Calculated properties

Crystal, Case, Method, Remark, Result
Cl_i in amorphous InGaZnO4, "at a site where it rests at charge -1 as a chloride ion, with Cl bonded to In at 2.58 Å, Fermi level at the conduction band minimum, against ½Cl2", hybrid DFT (HSE06), a learned potential made the glass; not checked against measurements; one site in one model, E_f (q = -1) -1.29 eV
non-crystalline SiO2 with 4.1 surface OH groups per square nanometer, "reaction [C2H3O2]* + Ti(NMe2)4 → NMe2* + [C2H3O2]Ti(NMe2)3 (Ti(NMe2)4 = tetrakis(dimethylamido)titanium) at a full inhibitor layer of acetic acid (bound by AcOH + OH* → C2H3O2* + H2O; 3.4 per nm²), less one molecule per cell,, lateral cell area: 1.45 nm²", ωB97M-V//r2SCAN+rVV10, not checked against measurements; one patch of a glass that a learned potential made; the separated products may be too high; the slab has a lower form, net reaction energy with reactants and products at infinite separation -0.39 eV